With PBEsol, we obtain for RhCo4 [C2/m] a density of 10.07 g/cm³, a mean distance to the nearest neighbour of 2.437 Å, a lattice constant a of 8.315 Å, a lattice constant b of 2.540 Å, a lattice constant c of 6.135 Å and a β of the conventional cell of 120.4 °.

With r²SCAN, we obtain for Ni2Al [I4/mcm, #140] a density of 6.716 g/cm³, a mean distance to the nearest neighbour of 2.345 Å, a lattice constant a of 5.352 Å, a lattice constant c of 4.985 Å and a mean distance from Ni to its 15 nearest neighbours of 2.736 Å.

With PBEsol, we obtain for CrTi2HfC2N2 [Cm] (4 + 4 superlattice) a density of 7.916 g/cm³, a mean distance to the nearest neighbour of 2.076 Å, a lattice constant a of 9.983 Å, a lattice constant b of 3.066 Å, a lattice constant c of 10.53 Å and a β of the conventional cell of 100.0 °.

With r2SCAN+D3(BJ), we obtain for ordered Hf0.5Ti0.5Br1.5Cl1.5 [P-31m, #162] (2 + 2 superlattice) a density of 4.296 g/cm³, a mean distance to the nearest neighbour of 2.528 Å, a lattice constant a of 6.499 Å, a lattice constant c of 12.10 Å, a mean distance from Br to its 2 nearest neighbours of 2.628 Å and a mean distance from Cl to its 2 nearest neighbours of 2.457 Å.

With PBEsol, we obtain for Zn2Si [Fm-3m, #225] a density of 5.360 g/cm³, a mean distance to the nearest neighbour of 2.519 Å, a lattice constant a of 5.817 Å and a mean distance from Zn to its 4 nearest neighbours of 2.519 Å.

Calculations on Ru2BC [P-6m2] (3 + 3 superlattice) with r²SCAN yield a density of 9.382 g/cm³, a mean distance to the nearest neighbour of 2.140 Å, a lattice constant a of 2.895 Å, a lattice constant c of 16.46 Å, a mean distance from B to its 6 nearest neighbours of 2.184 Å and a mean distance from C to its 6 nearest neighbours of 2.140 Å.

With r²SCAN, we obtain for Ti2SeS [P-6m2] (2 + 2 superlattice) a density of 5.373 g/cm³, a mean distance to the nearest neighbour of 2.525 Å, a lattice constant a of 3.342 Å, a lattice constant c of 13.22 Å, a mean distance from Se to its 6 nearest neighbours of 2.585 Å and a mean distance from S to its 6 nearest neighbours of 2.496 Å.

With r²SCAN, we obtain for ordered Ta0.5Nb0.5Al3 [P4/mmm, #123] (1 + 1 superlattice) a density of 5.761 g/cm³, a mean distance to the nearest neighbour of 2.712 Å, a lattice constant a of 3.835 Å, a lattice constant c of 8.541 Å, a mean distance from Ta to its 12 nearest neighbours of 2.813 Å and a mean distance from Nb to its 12 nearest neighbours of 2.821 Å.

With r²SCAN, we obtain for ordered Ba2SbAs0.5P0.5Sn [P-1, #2] (2 + 2 superlattice) a density of 4.866 g/cm³.

With HSE06, we obtain for CsBaSb [P4/nmm, #129] a density of 4.058 g/cm³, a mean distance to the nearest neighbour of 3.588 Å, a lattice constant a of 5.993 Å, a lattice constant c of 8.931 Å and a mean distance from Ba to its 4 nearest neighbours of 3.486 Å.

With r²SCAN, we obtain for Ti2Ta2Ru2Co3Ni3 [R3m, #160] (1 + 1 superlattice) a density of 10.77 g/cm³, a mean distance to the nearest neighbour of 2.501 Å, a lattice constant a of 4.722 Å, a lattice constant c of 24.26 Å, a mean distance from Co to its 6 nearest neighbours of 2.383 Å and a mean distance from Ni to its 6 nearest neighbours of 2.390 Å.

Calculations on Ni6CuAu [P2/m, #10] (1 + 1 superlattice) with PBEsol yield a density of 11.12 g/cm³, a mean distance to the nearest neighbour of 2.458 Å, a lattice constant a of 4.357 Å, a lattice constant b of 2.567 Å, a lattice constant c of 8.325 Å and a β of the conventional cell of 100.9 °.

Calculations on VSeS [P-3m1] (2 + 2 superlattice) with rev-vdW-DF2 yield a density of 4.916 g/cm³, a mean distance to the nearest neighbour of 2.387 Å, a lattice constant a of 3.241 Å, a lattice constant c of 12.03 Å, a mean distance from Se to its 3 nearest neighbours of 2.488 Å and a mean distance from S to its 3 nearest neighbours of 2.337 Å.

Calculations on ordered V3Al0.5Ga0.5 [P-4m2, #115] (2 + 2 superlattice) with PBEsol yield a density of 6.228 g/cm³, a mean distance to the nearest neighbour of 2.419 Å, a lattice constant a of 4.773 Å, a lattice constant c of 9.419 Å, a mean distance from Al to its 12 nearest neighbours of 2.655 Å and a mean distance from Ga to its 12 nearest neighbours of 2.658 Å.

With r²SCAN, we obtain for MnNbCo4 [Pmma, #51] (2 + 2 superlattice) a density of 8.454 g/cm³, a mean distance to the nearest neighbour of 2.470 Å, a lattice constant a of 4.701 Å, a lattice constant b of 4.723 Å, a lattice constant c of 6.786 Å and a mean distance from Nb to its 16 nearest neighbours of 2.827 Å.

With r²SCAN, we obtain for Hf2Zr2CN2 [I-4m2, #119] (1 + 1 superlattice) a density of 9.927 g/cm³, a mean distance to the nearest neighbour of 2.251 Å, a lattice constant a of 4.600 Å, a lattice constant c of 9.163 Å, a mean distance from Hf to its 4 nearest neighbours of 2.295 Å and a mean distance from Zr to its 4 nearest neighbours of 2.276 Å.

Calculations on MgFePd2 [Pmmm, #47] with PBEsol (remark: not the ground state) yield a density of 8.452 g/cm³, a mean distance to the nearest neighbour of 2.659 Å, a lattice constant a of 2.840 Å, a lattice constant b of 3.493 Å, a lattice constant c of 5.803 Å and a mean distance from Pd to its 12 nearest neighbours of 2.743 Å.

Calculations on Y10BC [P2_1/m, #11] (2 + 2 superlattice) with r²SCAN yield a density of 4.334 g/cm³, a mean distance to the nearest neighbour of 3.036 Å, a lattice constant a of 12.86 Å, a lattice constant b of 3.576 Å, a lattice constant c of 15.74 Å and a β of the conventional cell of 105.2 °.

Calculations on ordered TiFeNiGa0.5Al0.5 [P-4m2, #115] with PBEsol yield a density of 7.240 g/cm³, a mean distance to the nearest neighbour of 2.502 Å, a lattice constant a of 4.083 Å, a lattice constant c of 5.798 Å and a mean distance from Fe to its 8 nearest neighbours of 2.504 Å.

Calculations on Ba2PtAu [R3m, #160] with r²SCAN yield a density of 6.843 g/cm³, a mean distance to the nearest neighbour of 3.048 Å, a lattice constant a of 4.749 Å, a lattice constant c of 24.85 Å and a mean distance from Au to its 3 nearest neighbours of 2.742 Å.

With r²SCAN, we obtain for PtMn4 [I4/m, #87] (remark: not the ground state; doubtful: two programs disagree under PBEsol) a density of 12.00 g/cm³.

Calculations on YGa2 [C2/m, #12] with r²SCAN yield a density of 5.900 g/cm³, a mean distance to the nearest neighbour of 2.683 Å, a lattice constant a of 10.83 Å, a lattice constant b of 4.232 Å, a lattice constant c of 6.015 Å and a β of the conventional cell of 111.2 °.

With rev-vdW-DF2, we obtain for NbVTe4 [P-3m1, #164] (4 + 4 superlattice) a density of 7.060 g/cm³, a mean distance to the nearest neighbour of 2.751 Å, a lattice constant a of 3.649 Å, a lattice constant c of 53.37 Å, a mean distance from Nb to its 6 nearest neighbours of 2.802 Å and a mean distance from V to its 6 nearest neighbours of 2.700 Å.

With r²SCAN, we obtain for NiGe2 (nickel digermanide) [Pnnm, #58] a density of 7.365 g/cm³, a mean distance to the nearest neighbour of 2.389 Å, a lattice constant a of 5.687 Å, a lattice constant b of 5.787 Å, a lattice constant c of 2.795 Å and a mean distance from Ni to its 6 nearest neighbours of 2.396 Å.